{"formula": "HfZr2S3Se3", "sg": "R3, No. 146", "case": "two-dimensional crystal, 1 ML", "xc": "HISS+SOC", "remark": "doubtful", "E_vac − E_VBM [eV]": 6.66}
{"formula": "MgCd5Te6", "sg": "P-4m2, No. 115", "case": "antimony replacing tellurium (Sb_Te) (site 1 of 3), 1 of 12 replaced", "xc": "BLYP", "remark": "doubtful", "net spin magnetisation per cell [Bohr magnetons]": 0.331, "maximum local spin moment [Bohr magnetons]": 0.145}
{"formula": "Ti3CrN4", "sg": "R-3m, No. 166", "case": "(11-20)-oriented surface, 4.5 Å slab", "xc": "DFT-r2SCAN", "remark": "doubtful", "E_surf [J/m2]": 2.97}
{"formula": "Ag6AsPSe8", "sg": "Pm, No. 6", "xc": "SCAN", "theoretical E_gap [eV]": 0.44}
{"formula": "Zn2SnGeAs4", "sg": "I-4", "case": "Pb substituting for Sn, 1 in 5", "xc": "DD-r2SCANH", "theoretical widest gap in the density of states around E_F [eV]": 0.757, "theoretical E_gap (HOMO-LUMO) [eV]": 0.757}
{"formula": "Zr3Mn2Zn", "sg": "P4/mmm", "case": "(110) surface, 6.8 Å film", "xc": "DFT-r2SCAN", "remark": "doubtful: it includes the strain energy of another functional's geometry", "E_surf [J/m2]": 1.51}
{"formula": "ZnTa2O6", "sg": "P42/mnm", "case": "Ag substituting for Ta, 1 in 8", "xc": "HISS", "theoretical widest gap in the density of states around E_F [eV]": 2.549, "theoretical E_gap (HOMO-LUMO) [eV]": 2.096, "experiment": "undoped ZnTa2O6 (Pbcn): band gap = 4.36 eV"}
{"formula": "MgNi2O4", "sg": "Cmcm, No. 63", "case": "cobalt replacing nickel (Co_Ni), 1 of 12 replaced", "xc": "r2SCAN+rVV10", "electronic density of states near the Fermi level (within about 0.4 eV) [states/eV per atom]": 0.193, "spin polarization around the Fermi energy [%]": 86.28, "net spin magnetisation per cell [Bohr magnetons]": 11, "maximum local spin moment [Bohr magnetons]": 1.090}
{"formula": "Ti2Ni", "sg": "Fd-3m, No. 227", "case": "tin replacing nickel (Sn_Ni), 1 of 8 replaced", "xc": "DFT-r2SCAN", "substitutional energy [eV]": 0.41}
{"formula": "Be2H3BO5", "sg": "P1, No. 1", "case": "neutral vacancy on the beryllium sublattice (V_Be) (site 1 of 2), 33-atom simulation cell", "xc": "HSE06+D3(BJ)", "theoretical widest gap in the density of states around E_F [eV]": 5.142, "theoretical E_gap (HOMO-LUMO) [eV]": 0.325, "net spin magnetisation per cell [Bohr magnetons]": 2, "maximum local spin moment [Bohr magnetons]": 0.414}
{"formula": "PdCuIn4", "sg": "I422, No. 97", "case": "neutral vacancy on the copper sublattice (V_Cu), 24-atom simulation cell", "xc": "DFT-r2SCAN", "electronic density of states near the Fermi level (within about 0.4 eV) [states/eV per atom]": 0.397}
{"formula": "Cd5S2Te3", "sg": "Imm2, No. 44", "case": "neutral vacancy on the tellurium sublattice (V_Te) (site 1 of 2), 30-atom host supercell, chemical potentials taken from the elemental phases", "xc": "DFT (LDA)", "remark": "doubtful: it includes the strain energy of another functional's geometry", "energy of formation [eV]": 3.01}
{"formula": "pyrochlore La2Sn2O7", "case": "potassium replacing lanthanum (K_La), 1 of 8 replaced", "xc": "DFT-PBEsol", "remark": "doubtful: the moment doesn't fit the electron count, so bands are partly filled on this k-mesh", "net spin magnetisation per cell [Bohr magnetons]": 1.738, "maximum local spin moment [Bohr magnetons]": 0.170}
{"formula": "Pb2CdSnSe4", "sg": "R3m", "case": "(11-20) surface, 4.2 Å film", "xc": "DFT (LDA)", "E_vac − E_VBM [eV]": 5.13}
{"formula": "In3GaPSb3", "sg": "R3m", "case": "(11-20) surface, 11.1 Å film", "xc": "DFT-PBEsol", "E_vac − E_VBM [eV]": 4.66}
{"formula": "Ir4Pt5", "sg": "I4/mmm, No. 139", "xc": "DFT-PBEsol", "remark": "without LO-TO splitting", "ω_max(Γ) [1/cm]": 188}